Simulation summary

We ran r²SCAN+rVV10 on orthorhombic GaAgTeSe [I212121, orthorhombic] and found that its formation energy is -0.40 eV per atom.
We ran r²SCAN+rVV10 on Nb18Sb11Te31 [P3m1] and found that its density is 7.47 g/cm³, its energy above competing phases is 284 meV/atom, its cohesive energy is 4.05 eV/atom and its states at Fermi level is 0.36 per eV per atom.